First-principles data

LDA predicts that WMo2Se2Te4 in P-6m2 (-1.5% biaxial strain in the (0001) plane) has a strain energy Es of 6.546 meV per atom and a mean in-plane normal stress in the tension-positive convention of -2.981 GPa. rev-vdW-DF2 predicts that alpha-MoTe₂ ([112̄0] axis strained uniaxially by +0.5%) has a strain energy Es of 0.202 meV per atom and a uniaxial stress (tension positive) of 0.549 GPa. PET-MAD-S 1.6 (machine-learned potential) predicts that ZrMo2O8 in Pmn21 (-1% uniaxial strain along [001]) has a strain energy Es of 0.522 meV per atom and a uniaxial stress (tension positive) of -0.888 GPa. r2SCAN gives tetragonal SrCu₂O₂ in I4₁/amd ([110] axis strained uniaxially by +1.6%) a strain energy Es of 0.679 meV per atom and a uniaxial stress (tension positive) of 0.926 GPa. MACE-MPA-0 (machine-learned potential) gives Hg3ZnSe4 in R3m (+2% biaxial strain in the (11-20) plane) a strain energy Es of 5.253 meV per atom and a mean in-plane normal stress in the tension-positive convention of 1.449 GPa. r2SCAN gives PbSn2ZnS4 in Cm (-1.5% biaxial strain in the (100) plane) a strain energy Es of 1.852 meV per atom and a mean in-plane normal stress in the tension-positive convention of -0.786 GPa. r²SCAN+SOC predicts that Ru2RhNiAl4 in Pmm2 (-3% uniaxial strain along [100]) has a strain energy Es of 11.02 meV per atom and a uniaxial stress (tension positive) of -9.236 GPa. r2SCAN gives orthorhombic Al₂ZrO₅ in Cmcm (under biaxial strain of +0.5% in the (001) plane) a strain energy Es of 0.546 meV per atom and a mean in-plane normal stress in the tension-positive convention of 1.559 GPa. r2SCAN predicts that CaO2 in Immm (-1.5% biaxial strain in the (100) plane) has a strain energy Es of 3.229 meV per atom and a mean in-plane normal stress in the tension-positive convention of -2.675 GPa. GFN1-xTB (tight binding) predicts that tetragonal Pb₃SnSeTe₃ in P4/mmm (under biaxial strain of +3% in the (001) plane) has a strain energy Es of 45.60 meV per atom and a mean in-plane normal stress in the tension-positive convention of 8.062 GPa. PBEsol gives monoclinic SrPb₅Te₆ in C2/m (+4.5% biaxial (010) strain at constant perpendicular cell length) a strain energy Es of 38.44 meV per atom and a mean in-plane normal stress in the tension-positive convention of 3.615 GPa. TM gives trigonal Ga₂AlNP₂ in P3m1 (under biaxial strain of +3% in the (0001) plane) (remark: doubtful: the cell isn't fully relaxed) a strain energy Es of 22.25 meV per atom and a mean in-plane normal stress in the tension-positive convention of 5.706 GPa.